Calculations on a (11-20) slab of hexagonal LiBC (lithium borocarbide) in P6_3/mmc, No. 194 (thickness t = 4.1 Å) with PET-OMAD-S (machine-learned potential) yield a surface formation energy of 3.1 J m-2.

With r²SCAN+rVV10, we obtain for trigonal Hf2S3Se in P3m1, No. 156 (remark: doubtful) a density of states N(E) averaged over approximately EF ± 0.4 eV of 0.110 states/eV per atom.

Calculations on an isolated sheet of trigonal GeSSe in P3m1, No. 156 (1L) with PBE+D3(BJ) yield an average nearest-neighbor distance of 2.477 angstrom, a thickness t measured between outermost atomic centres of 2.911 angstrom and a lattice parameter along the a axis of 3.502 angstrom.

Calculations on the (010) surface of Ta2AsP in Imm2 (5.1 Å film) with DFT (PBEsol) yield an average nearest-neighbor distance of 2.509 angstrom, a geometric slab thickness excluding atomic radii of 3.383 angstrom and a shortest interatomic distance d_min of 2.448 angstrom.

With RPBE+D3, we obtain for monoclinic GeO4Si in C2, No. 5 a formation energy per atom of -2.1 eV per atom.

With MS2, we obtain for the (11-20) trigonal AsGa3P2 surface in P3m1, No. 156 (thickness t = 3.9 Å) (remark: doubtful: it includes the strain energy of another functional's geometry) a surface formation energy of 0.6 J m-2.

Calculations on monoclinic MoNbSe4 in Cm, No. 8 with PBE+D3(BJ) yield a formation energy per atom of -0.8 eV per atom.

Calculations on a Sb dopant on a Te site (SbTe) (site 2 of 2) in trigonal Ga3InS2Te2 in P3m1, No. 156 (substituted fraction x = 1/8) with revPBE+D3(BJ) (remark: doubtful: the moment doesn't fit the electron count, so bands are partly filled on this k-mesh) yield a total spin moment ms of the cell of 0.550 Bohr magnetons and a maximum atom-resolved spin moment of 0.195 Bohr magnetons.

With PBE+D3(BJ), we obtain for the (110) chalcopyrite copper gallium diselenide surface (thickness t = 5.9 Å) a valence band maximum below the vacuum level of 5.2 eV.

With PBE0, we obtain for an isolated sheet of monoclinic Pt3S2Se4 in C2/m, No. 12 (1L) a valence band maximum below the vacuum level of 6.7 eV.

Calculations on monoclinic BiLaO6ScTi in Pm, No. 6 with DFT (LDA) (remark: doubtful: it includes the strain energy of another functional's geometry) yield a formation energy per atom of -3.1 eV per atom.

Calculations on triclinic HfO16Ti6Zr in P1, No. 1 with DFT (PBE) (remark: doubtful: the cells may differ in a second way, such as a distortion that only some of them made, so their differences needn't come from the stated change) yield an average nearest-neighbor distance of 1.935 angstrom.